* reactant complex of the gas-phase reaction Hf(CH3)2Cp2 + Si(OH)(OSiH3)3 → Hf(OSi(OSiH3)3)(CH3)Cp2 + CH4, singlet; second reactant: a molecular model of a lone silanol; surface modeled: silica: ωB97X-D3(BJ) H-C bond distance (bond that forms during the reaction) 2.13 Å, Mayer bond order (MBO) of the H–C bond created during the reaction 0.10
* reactant complex of the gas-phase reaction Ru(EtCp)(dmpd) + Si(OH)(NH2)3 → Ru(OSi(NH2)3)(dmpd) + EtCpH, singlet; second reactant: a molecular model of a silanol on nitride; surface modeled: silicon nitride; EtCpH: 1-ethylcyclopentadiene, dmpd: 2,4-dimethylpentadienyl: ωB97X-D3(BJ) H-C bond distance (bond that forms during the reaction) 3.73 Å, Mayer bond order (MBO) of the H–C bond created during the reaction 0.00
* transition state of the gas-phase protolysis MoCp(CO)2(NO) + HCl → MoCl(CO)2(NO) + CpH, singlet path: ωB97X-D3(BJ) incipient H–C bond distance 1.33 Å, H–C Mayer bond order (forming bond) 0.46
* saddle point for the gas-phase Rh(CH2CHCH2)(CO)2 + HCOOH → Rh(HCOO)(CO)2 + CH3CHCH2 protonolysis reaction, singlet path: ωB97X-D3(BJ) incipient H–C bond distance 1.44 Å, H–C Mayer bond order (forming bond) 0.48
* transition state of the gas-phase reaction HfCpCl3 + Si(NH2)(OSiH3)3 → Hf(NHSi(OSiH3)3)Cl3 + CpH, singlet path; second reactant: a molecular model of an amino group on oxide; surface modeled: silicon oxynitride: ωB97X-D3(BJ) (remark: another of the model's groups binds in the highest saddle, which may lie too low) incipient H–C bond distance 1.34 Å, H–C Mayer bond order (forming bond) 0.54
* saddle point for the gas-phase Rh(CH2CHCH2)3 + N2H4 → Rh(CH2CHCH2)2(NH2NH) + CH3CHCH2 protonolysis reaction, singlet path: ωB97X-D3(BJ) incipient H–C bond distance 1.30 Å, H–C Mayer bond order (forming bond) 0.65
* saddle point for the gas-phase Al(C2H5)3 + CH3OH → Al(C2H5)2(CH3O) + C2H6 protonolysis reaction, singlet path: ωB97X-D3(BJ) incipient H–C bond distance 1.51 Å, H–C Mayer bond order (forming bond) 0.32
* saddle point for the gas-phase Al(CH3)3 + N2H4 → Al(NH2NH)(CH3)2 + CH4 protonolysis reaction, singlet path: ωB97X-D3(BJ) incipient H–C bond distance 1.42 Å, H–C Mayer bond order (forming bond) 0.45
* product complex of the gas-phase reaction HfCp2Cl2 + Si(OH)(NH2)3 → Hf(OSi(NH2)3)CpCl2 + CpH, singlet; second reactant: a molecular model of a silanol on nitride; surface modeled: silicon nitride: ωB97X-D3(BJ) H-C bond distance (bond that forms during the reaction) 1.11 Å, Mayer bond order (MBO) of the H–C bond created during the reaction 0.91
* transition state of the gas-phase reaction Hf(CH3O)(MeCp)2(CH3) + cyclo[NHSiH2NHSiH2] → Hf(cyclo[NSiH2NHSiH2])(CH3O)(MeCp)2 + CH4, singlet path; second reactant: a molecular model of a silazane ring of two Si; surface modeled: silicon nitride: ωB97X-D3(BJ) incipient H–C bond distance 1.48 Å, H–C Mayer bond order (forming bond) 0.40
* transition state of the gas-phase reaction Hf(CH3)2Cp2 + cyclo[NHSiH2NHSiH2] → Hf(cyclo[NSiH2NHSiH2])(CH3)2Cp + CpH, singlet path; second reactant: a molecular model of a silazane ring of two Si; surface modeled: silicon nitride: ωB97X-D3(BJ) incipient H–C bond distance 1.34 Å, H–C Mayer bond order (forming bond) 0.57